DFT results

When a 3-layer stack of GaSe in AbbA BccB AbbA stacking (bottom-up stacking notation, uppercase anions) is calculated with rev-vdW-DF2 (remark: not checked against measurements), the average electrostatic potential at the atoms of layer 2 relative to those of layer 1 (layers numbered from the bottom) is -15.1 mV and the average electrostatic potential at the atoms of layer 3 relative to those of layer 2 (layers numbered from the bottom) is 15.1 mV. When the reaction O-H* + Ru(cymene)(chd) → O-Ru(cymene)(chd·H)* (Ru(cymene)(chd) = (1,3-cyclohexadiene)(p-cymene)ruthenium) on amorphous Al2O3 with 7.2×10¹⁴ OH/cm² (supercell area 1.11 nm², p_gas = 10 Pa) is calculated with transition-state theory on rev-vdW-DF2//r²SCAN+rVV10 (remark: this method missed its lab check on sticking probabilities; a lower path may exist; crowded by its periodic images; one patch of a glass that a learned potential made; the saddle may be that of another motion; the slab has a lower form), the log10(k_−1/s⁻¹) for the reverse step at 250 °C is 10.4. We ran PW6B95-D3(BJ)//ωB97X-D3(BJ) on the exchange reaction SiBr4(g) + Si2H6(g) → SiHBr3(g) + SiH3SiH2Br(g) (remark: not checked against measurements) and found that its reaction enthalpy ΔH_r (298 K) is -4.7 kJ/mol. When the Si_i defect in 3C-silicon carbide (space group F-43m) (3C polytype, charge +1, spin 1/2, about Cs symmetry, nucleus: Si with 3 C at 1.75 to 1.95 Å and 4 Si at 2.14 to 2.48 Å, part of the defect and with the most spin) is calculated with DD-PBE0 on HSE06 geometries (remark: this charge is never the stable one; the state is in doubt), the net spin within the atom's Voronoi cell is 0.317 electrons. We ran a collision-limit estimate on r²SCAN-D4//PBE0-D3(BJ) on the gas-phase reaction InH2F → InHF + H (remark: not checked against measurements) and found that its log10(k∞,max/s⁻¹) at 200 °C is -13.8, its log10(k∞,max/s⁻¹) at 300 °C is -8.4 and its log10(k∞,max/s⁻¹) at 400 °C is -4.7. We ran HSE06 on Hf on Ca's site in CaF2 (space group Fm-3m) (remark: spin-orbit coupling matters here, and is left out; less sure for a partly filled d or f shell; the host's gap may be too narrow) and found that its double donor level (+/2+) above E_v is 6.99 eV, its double donor level (+/2+) below E_c is 2.46 eV, its double acceptor level (2−/−) above E_v is 9.14 eV and its double acceptor level (2−/−) below E_c is 0.31 eV. We ran PBEsol (partly with r²SCAN force constants) + T-matrix and Boltzmann transport on the Fe_In defect in indium gallium zinc oxide (ZnInGaO4) (space group R3m) (1×10²⁰ neutral defects per cm³, each with 5 unpaired electrons, host modeled as ordered) (remark: the same calculation in r2SCAN missed its lab check; leaves out scattering by the defect's spin or reorientation; the real, disordered material conducts heat much less well) and found that its avg. phonon-defect relaxation rate 1/τ_def (f = 0.5 THz) is 0.0089 ns⁻¹, its avg. phonon-defect relaxation rate 1/τ_def (f = 1 THz) is 0.14 ns⁻¹, its avg. phonon-defect relaxation rate 1/τ_def (f = 1.5 THz) is 0.68 ns⁻¹, its avg. phonon-defect relaxation rate 1/τ_def (f = 2 THz) is 1.7 ns⁻¹, its avg. phonon-defect relaxation rate 1/τ_def (f = 3 THz) is 18 ns⁻¹ and its avg. phonon-defect relaxation rate 1/τ_def (f = 4 THz) is 16 ns⁻¹. We ran HSE06 ΔSCF on r²SCAN+rVV10 geometries on an O atom (in C6H20Hf2N3O3; bonded to H and Hf; accepting an H bond from O) of the adsorbed product of the step Hf-O-H* + Hf(NMe2)4 → Hf-O-Hf(NMe2)3* + HNMe2 (earlier: HfCl4 binds at O-H and loses Cl as HCl, then H2O replaces the grafted group's Cl with OH, releasing HCl (three times)) on SiO2(101) (α-cristobalite, single SiOH: 4.9 nm⁻²) (adsorbate coverage of 0.61 per nm²) (remark: its lab check passed, but had no case like this; the product may have lower forms) and found that its O 1s BE (vs. E_vac of the adsorbate-free surface, one-point calibration to experiment) is 537.92 eV and its ΔE_B(O 1s) relative to the substrate line is -0.04 eV. When Hf0.5Zr0.5O2:La (6.25 cat%) in the monoclinic P21/c phase with compensating V_O on 1.56% of sites (Hf15Zr15La2O63 SQS supercell, one configuration, matched to the polar phase's (001) plane at +3% biaxial strain, own lowest-energy orientation) is calculated with r²SCAN+rVV10 (remark: not checked against measurements), the shortest lattice parameter of the pseudocubic cell is 5.122 Å, the intermediate-length cell edge in the pseudocubic setting is 5.218 Å and the largest of the three pseudocubic cell lengths is 5.440 Å. We ran PBEsol ΔSCF on HSE06 geometries on an Al atom (bonded to 4 O at 1.76 to 1.78 Å; 5.1 Å into the amorphous Al2O3 from the interface) in a stack of amorphous Al2O3 film on amorphous Si3N4 (remark: atoms' shifts narrowly missed their lab check; one small model of the interface; the frozen core made Al's shifts 12% off in test molecules) and found that its Al 2p CLS vs. mean BE inside a-Al2O3 is -0.04 eV, its initial-state contribution to the Al 2p core-level shift relative to the mean line inside the amorphous Al2O3 is -0.01 eV and its Al 2p final-state shift vs. the mean BE inside the a-Al2O3 layer is -0.03 eV. When the removal of one surface atom as SO2(g) on O/ML-MoS2 at 5.7 O per nm² (1.40 nm² slab cell) is calculated with RPBE//r²SCAN+rVV10 (remark: not checked against measurements; a rebuilt layer, which a real surface needn't reach; an upper bound), the removal energy of the most easily removed site found, with surface species providing any ligands is 0.64 eV. We ran LAK on r²SCAN geometries on an O atom (bonded to 1 In and 3 Zn at 1.97 to 2.18 Å) in amorphous oxide with a metal composition of In:Ga:Zn = 5:1:3 (quenched sample no. 3, free of defects) (remark: such values missed their lab check; a learned potential made the glass) and found that its oxygen-17 quadrupolar coupling C_Q is -3.95 MHz. We ran r²SCAN on HSE06 geometries on the C_i defect in wurtzite aluminum nitride (charge 0, spin 1, about Cs symmetry, nucleus: N with 4 Al at 1.88 to 1.92 Å, 2.9 Å from the atom with the most spin) (remark: the ground state is unsure; in a test radical the isotropic part was over 25% off the all-electron value) and found that its isotropic hyperfine parameter A_iso of ¹⁴N is 8.51 MHz and its ¹⁴N dipolar HFCC A_dip (A∥ = A_iso + 2A_dip) is 1.21 MHz. We ran ωB97M(2)//PBE0-D3(BJ) on the gas-phase reaction (CH3)3CNH2 → CH3C(CH2)CH3 + NH3 (remark: the same calculation in ωB97M-V missed its lab check on main-group barriers) and found that its enthalpy barrier at 298 K for one step is 291.2 kJ/mol. When the impurity-diffusion jump of one tin atom into a neighboring tantalum vacancy in tantalum metal (Ta) (space group Im-3m) (jump vector (0.5, 0.5, 0.5) in fractional coordinates, jump length 2.86 Å) is calculated with RPBE + a wind-force scattering model (remark: the same calculation in r2SCAN missed its lab check; its sign is often wrong in transition metals), the K (= Z*_w·ρ, j ∥ jump direction, negative along the electron flow) is 103 μΩ-cm. When an unsupported 6-cation-layer (010) slab cleaved from ferroelectric o-ZrO2 (Pca21) (polar axis [001], Cl-substituted surfaces, 1 O per 27 Å² on each face exchanged for 2 Cl apiece) is calculated with one-shot HSE06 on r²SCAN+rVV10 orbitals and geometries (remark: not checked against measurements; the k-mesh can miss a band edge), the ionisation potential averaged over the two faces is 8.50 eV, the mean of the top- and bottom-surface EAs is 4.16 eV and the calculated E_gap (counting any surface states) is 4.34 eV. When the argon–hafnium neutral-atom pair in isolation (lowest-lying state found, central collision (b = 0), energy in the centre-of-mass frame) is calculated with scalar-relativistic ωB97M-V (remark: not checked against measurements), the classical turning point at 300 eV is 0.831 Å, the classical turning point at 1000 eV is 0.592 Å and the classical turning point at 3000 eV is 0.4206 Å. When the reaction CH3NH* → CH2NH* + H* on Ni/Si-terminated NiSi(010) (axes b < a < c) is calculated with harmonic transition-state theory on optB88-vdW//rev-vdW-DF2 (remark: the same calculation in rev-vdW-DF2 missed its lab check on barriers; the barrier may be too low, as DFT didn't follow the whole path), the log10 of the rate constant of the forward reaction in s⁻¹ at 200 °C is 5.7, the log10 of the rate constant of the forward reaction in s⁻¹ at 300 °C is 6.9, the log10 of the rate constant of the forward reaction in s⁻¹ at 400 °C is 7.8 and the log₁₀(k_−1/s⁻¹), reverse step, per site with θ = 1 for each reacting adsorbate, T = 300 °C is 4.1. We ran r²SCAN ΔSCF on r²SCAN+rVV10 geometries on an O atom (bonded to C, and to Ti of the surface) of intact adsorbed CF3COOH on pristine TiN(100) (adsorbate coverage of 0.86 per nm²) (remark: not checked against measurements; at best metastable, as a reacted form is lower) and found that its ΔBE(O 1s) vs. O bonded to C in CF3COOH(g) (adsorbate-free surface work function Φ added) is -5.06 eV, its O 1s CLS in the initial-state approximation, relative to O bonded to C in gas-phase CF3COOH, after addition of the adsorbate-free slab's work function is -2.02 eV and its final-state term of ΔBE(O 1s) vs. O bonded to C in gas-phase CF3COOH, after adding the work function Φ of the adsorbate-free surface is -3.04 eV. When anatase-type TiO2 containing 1 interstitial H and 1 Ti-site Sc for every 8 formula units (most stable configuration found, fully relaxed cell, Cm symmetry, parent anatase axes a ≤ b) is calculated with PBEsol (remark: not checked against measurements; includes local shifts around the defects), the average Ti polar off-centering along a is 0.026 Å, the b component of the average Ti polar displacement is 0.000 Å, the mean Ti polar displacement along the c axis is 0.010 Å and the ionic polarization P_ion (nominal charges) is 2.3 μC/cm2. When CH3CH2I adsorbed on Pt(111) is calculated with optB88-vdW//rev-vdW-DF2 (remark: the same calculation in rev-vdW-DF2 missed its lab check on binding energies), the harmonic Gibbs free energy of adsorption at 10 Pa and 200 °C is 0.03 eV, the harmonic Gibbs free energy of adsorption at 10 Pa and 300 °C is 0.27 eV and the harmonic Gibbs free energy of adsorption at 10 Pa and 400 °C is 0.51 eV. We ran PBE0-D3(BJ) on gaseous W(CO)5(NH3) and found that its dipole moment μ is 6.66 D, its HOMO energy, E_HOMO is -6.26 eV, its calculated energy difference between the LUMO and the HOMO is 4.15 eV, its ZPE is 212.3 kJ/mol, its molar entropy under standard conditions of pressure, 298 K is 493 J/(mol K) and its strongest IR band position (harmonic) is 2043 cm⁻¹. We ran r²SCAN on polar orthorhombic (Pca21) HfO2 with Ca on 3.12% of the cation sites and compensating vacancies on 1.56% of the O sites ((001) film at +2% biaxial strain, one quasi-random Hf31CaO63 cell, uniform polarization reversal through the tetragonal structure) (remark: not checked against measurements; the tetragonal structure is no minimum here, so the path may pass by others) and found that its energy offset of the reversed-polarization state from the starting state, without dopant migration is 12.1 meV per formula unit and its switched charge density along c divided by two (P_s) is 40.0 μC/cm2. We ran r²SCAN-D4//ωB97X-D3(BJ) on the gas-phase dissociative electron attachment e⁻ + BH(OtBu) → BH⁻ + OtBu (remark: not checked against measurements) and found that its reaction threshold energy from thermochemistry at 0 K is 4.95 eV. When the aqueous cleavage of the Si-N bond of Si(OH)3-NH2 (a cluster model of silicon nitride) by acid hydrolysis with H3O⁺ (1 further explicit water, etchant at 1 mol/L, associative path) is calculated with DLPNO-CCSD(T)/CBS//B3LYP-D4 plus ωB97M-V/SMD solvation (remark: this method missed its lab check; the change with temperature is unreliable; with so few waters the separated reactants lie too high, so the etchant seems too reactive; ωB97M-V's Si-N barriers are far below those from measured etch rates), the log10 of the per-bond transition state theory rate in s⁻¹ at 80 °C in 1 M etchant is 7.2 and the log10 of the per-bond transition state theory rate in s⁻¹ at 160 °C in 1 M etchant is 8.4. We ran rev-vdW-DF2//r²SCAN+rVV10 on the reaction 1/2 Br2(g) → Br(surface) on initially bare Al(110), after adsorbing 6.7 Br per nm² (0.90 nm² cell) (remark: r2SCAN+rVV10 missed its lab check) and found that its cumulative average reaction energy up to this coverage, starting from zero is -1.96 eV and its mean differential reaction energy over the coverage step from 4.4 per nm² to this coverage is -1.91 eV. We ran RPBE ΔSCF on r²SCAN+rVV10 geometries on a Si atom (in C3H7ClSi; bonded to C and Cl, and to O and Ru of the surface) of reacted Si(nPr)Cl3 (split into C3H7ClSi (on O and Ru) and 2 × Cl (on Ru)) on Ru(0001)-(2×2) with 0.25 ML of O in hcp sites (adsorbate coverage of 0.99 per nm²) (remark: not checked against measurements; other products may be lower) and found that its core-level Si 2p3/2 binding-energy shift (relative to Si bonded to C and 3 Cl in gaseous Si(nPr)Cl3, after adding the adsorbate-free surface's work function) is -3.41 eV. When an H atom (of a hydroxyl; nearest O at 0.983 and 1.79 Å; its O has Zn at 1.97 Å (which has 5 O), In at 2.25 Å (6 O)) at interstitial H (charge +1; as a hydroxyl; nearest metals Ga at 2.3 Å, Zn at 2.5 Å, In at 2.5 Å, Ga at 2.6 Å and Zn at 2.9 Å) in amorphous oxide with a metal composition of In:Ga:Zn = 2:1:2 is calculated with LAK on r²SCAN geometries (remark: such values missed their lab check, which had only other elements; a learned potential made the glass), the nuclear quadrupole coupling constant C_Q of ²H is 0.235 MHz and the asymmetry η_Q of the quadrupole coupling tensor is 0.07. We ran r²SCAN+rVV10 on the reaction [C4H9S]* + MoOF4 → F* + [C4H9S]MoOF3* at a full inhibitor layer of butanethiol (bound by BuSH → C4H9S* + ½ H2; 5.9 per nm²) on bare Mo(110) (1.54 nm² cell) (remark: not checked against measurements) and found that its reaction energy to the adsorbed products, relative to the separated reactants is -0.89 eV and its overall energy change of reaction from isolated reactants to isolated products is 1.95 eV. We ran PBEsol on perovskite SrTiO3:Ca (4 Ca_Sr per 8 f.u.) (one quasi-random cell, (001) film clamped to the lattice of SrMoO3, space group Pm, pseudocubic axes a ≤ b) (remark: not checked against measurements; the perovskite cell's tilts and polarity may come from its cation order; for one orientation of the dopants; omits the quantum motion that keeps real SrTiO3 non-polar; includes local shifts around the defects) and found that its average Ti polar off-centering along a is 0.185 Å, its b component of the average Ti polar displacement is 0.122 Å and its mean Ti polar displacement along the c axis is 0.000 Å. When the reaction MoO2(acac)* + H2 → MoHO(OH)(acac)* on β-Si3N4(0001) with 6.0 OH and 6.0 NH per nm², carrying the product of O-H* + MoO2(acac)2 → O-MoO2(acac)* + Hacac (1.50 nm² cell, gas at 10 Pa) is calculated with transition-state theory on HSE06-D3(BJ)//r²SCAN+rVV10 (remark: not checked against measurements; the slab has a lower form; with estimated vibrations), the log10[k(250 °C)/s⁻¹] for the adsorbed precursor state reacting is -5.6. When the Zn_Si–V_Si pair in diamond cubic silicon (space group Fd-3m) (q = -2, S = 1, approx. C3v) is calculated with r²SCAN on HSE06 geometries (remark: such values missed their lab check; not corrected for spin contamination), the spin-spin dipolar zero-field splitting parameter D is 520 MHz and the unsigned ZFS E value (electron spin dipolar term only) is 0.00 MHz.